Computed values

- Al$_{3}$BAs$_{4}$ in Cm, No. 8, in the Ga$_{3}$BAs$_{4}$ lattice: SevenNet-l3i5+D3(BJ) (machine-learned potential) bulk modulus 70 GPa
- AgCu$_{4}$Ir in P3m1, No. 156, +3% strain applied along the [11-20] axis: DFT (r2SCAN) (remark: doubtful: the average over energy may be far from the value at the Fermi level itself, and can even change the other way) density of states within about 0.2 eV of the Fermi level 0.516 states/eV per atom
- Pd$_{2}$HfCd in Fm-3m, No. 225: hybrid DFT (HSE06) energy of formation -0.72 eV per atom
- HgMg4Se2Te3 in R3m, -1.6% uniaxial strain along [11-20]: DFT (r2SCAN) lattice constant c 54.63 Å, density 4.511 g/cm³, mean distance to the nearest neighbour 2.691 Å, shortest distance from Hg to its first shell of neighbours 2.678 Å, longest distance from Hg to its first shell of neighbours 2.796 Å, mean transverse strain 0.523 %
- MoTiS$_{2}$Te$_{2}$ in P-6m2, No. 187, in the HfMoS$_{2}$Te$_{2}$ lattice: hybrid DFT (HSE06) density of states within about 0.2 eV of the Fermi level 0.237 states/eV per atom, largest spin moment on one atom 0.087 μB
- Ti2AlC MAX phase in P63/mmc, +1.5% biaxial strain in the (10-10) plane: DFT (r2SCAN) lattice constant c 13.92 Å, density 3.939 g/cm³, mean distance to the nearest neighbour 2.306 Å, shortest distance from C to its first shell of neighbours 2.099 Å, longest distance from C to its first shell of neighbours 2.119 Å, strain normal to the (10-10) plane -0.541 % [measured: unstrained Ti2AlC (211 MAX phase, P63/mmc): density = 4.1 g/cm³; unstrained Ti2AlC (211 MAX, P63/mmc): c = 13.6 Å (powder)]
- Y2CBrCl in Cm, R3m order: r²SCAN+D3(BJ) energy relative to the P1 order 1.295 meV/atom
- Bi$_{2}$Cu$_{4}$AgNi$_{5}$ in Cm, No. 8: DFT-PBEsol energy of formation 0.18 eV per atom
- HfS$_{2}$ in P-3m1, No. 164, in the HfSe$_{2}$ lattice: r²SCAN+D3(BJ) elastic constant C33 6.55 GPa, elastic constant C44 5.00 GPa, Poisson's ratio (Hill average) 0.116
- C10H12Br2CuN4O2 in P-1, at 4 GPa: optB86b-vdW net moment 0.00 μB per atom
- Nb$_{5}$Zr$_{4}$ in P-3m1, No. 164: SG4 volume 19.4 Å³ per atom
- Cr$_{2}$ScGe$_{2}$ in I4/mmm, No. 139, -1.5% biaxial strain in (001), no Poisson relaxation: DFT (r2SCAN) density of states within about 0.2 eV of the Fermi level 0.395 states/eV per atom, largest spin moment on one atom 3.013 μB, energy relative to the unstrained cell 5.141 meV/atom, mean in-plane stress, positive in tension -3.357 GPa
- AgSrAs in P6$_{3}$/mmc, No. 194: PET-MAD-S 1.6 (machine-learned potential) energy of formation -0.93 eV per atom
- URh2Si2 in I4/mmm, +3.6% biaxial strain in the (110) plane: DFT-PBEsol net moment 0.00 μB per atom
- CrMnF$_{5}$ in C2/c, No. 15: DFT (r2SCAN) (remark: doubtful) mean electron mass 1.91 electron masses
- MgMnCu4Zn2 in P4/mmm, +1.5% biaxial strain in the (100) plane: PET-OMat-S (machine-learned potential) volume 13.7 Å³ per atom